Computed values

rev-vdW-DF2 run on CdIn (space group Pm-3m) finished: formation energy = 0.05 eV/atom
SCAN run on BaCuSnSe4 (space group I4mm) finished: density of states within about 0.2 eV of the Fermi level = 0.588 states/eV per atom
GGA-PBEsol run on Dy2IrNi (space group Fm-3m), +1% uniaxial strain along [001] (remark: doubtful: the cells may be in different spin or electronic states, so their differences needn't come from the stated change) finished: density of states within about 0.2 eV of the Fermi level = 3.198 states/eV per atom, mean Fermi velocity = 1.058 10⁵ m/s, spin polarisation near the Fermi level = -85.53 %, energy relative to the unstrained cell = -29.82 meV/atom, uniaxial stress, positive in tension = 0.188 GPa
HSE06@PBE run on GeO2 (space group C2/c) finished: calculated band gap = 5.21 eV; vs lab value: GeO2 (rutile, P42/mnm): band gap = 4.68 eV
GGA-PBE run on LiBe2SiGe (space group P4/nmm), (001) in-plane biaxial strain of -0.5% finished: volume = 14.2 Å³/atom
r²SCAN run on Zr2CSn MAX phase (space group P63/mmc), (0001) plane strained biaxially by +1.5%, remaining dimensions unchanged finished: mean distance to the nearest neighbour = 2.533 Å, shortest distance from C to its first shell of neighbours = 2.335 Å, longest distance from C to its first shell of neighbours = 2.335 Å
SevenNet-0 (machine-learned potential) run on B2 LuAu (space group Pm-3m), (001) in-plane biaxial strain of +3% finished: energy relative to the unstrained cell = 9.386 meV/atom, mean in-plane stress, positive in tension = 2.426 GPa
vdW-DF2 run on MoCrO3S3 (space group Pm) finished: volume = 23.1 Å³/atom
r²SCAN run on Li2TiO3 (space group C2/c), (001) in-plane biaxial strain of -2.4% finished: calculated band gap = 3.01 eV
r²SCAN run on NbZr2O6 (space group Immm) finished: calculated band gap = 0.00 eV
GGA-PBEsol run on In6PAs2Sb3 (space group P3m1) finished: volume = 30.8 Å³/atom
PET-MAD-S 1.6+D3(BJ) (machine-learned potential) run on InGa3Se3S (space group P3m1) (remark: without LO-TO splitting) finished: highest zone-center phonon frequency = 316 cm-1